compound & space group & system & functional & remark & E_vac − E_F [eV] \\
\hline
(111)-oriented fcc neptunium dihydride surface & - & 11.8 Å thick film & r²SCAN & not the ground state & 2.50 \\
(100)-oriented TaNb2Mo5 surface & I4/mmm, tetragonal & 6.7 Å thick film & rMS-RPBEl & - & 4.50 \\
HfNi2B2 & I4/mmm & (100) surface, 10.2 Å film & PBEsol & - & 4.55 \\
Nb4CrN5 & I4/m & (100) surface, 6.9 Å film & r²SCAN & - & 3.07 \\